Simulation summary

Q: What does HSE06 on r2SCAN geometries give for an O atom (bonded to 1 Ga and 3 Zn at 1.87 to 2.15 Å) in amorphous InGaZnO$_4$ generated with a cooling rate of 270 K/ps (defect-free, melt-quenched sample 4) (remark: such values missed their lab check; a learned potential made the glass)?
A: The NQCC C_Q for ¹⁷O is -2.97 MHz.